| crystal | system | functional | remark | Rice-Wang change in the work of separation per solute atom (negative if embrittling) (solute at its most stable site on either fracture surface) [eV] | change in the work of separation per area (solute at its most stable site on either fracture surface) [J/m²] | free-surface segregation energy from a substitutional site in bulk NiSi2 (negative if bound) (solute at its most stable site on either fracture surface) [eV] |
|---|---|---|---|---|---|---|
| Mn substituting for Ni at the Σ11 (113)[1-10] symmetric tilt grain boundary in fluorite NiSi2 | one solute atom per 0.72 nm² | r2SCAN meta-GGA | not checked against measurements; the cut leaves faces that lie above the crystal's plain ones | 0.23 | 0.05 | 0.87 |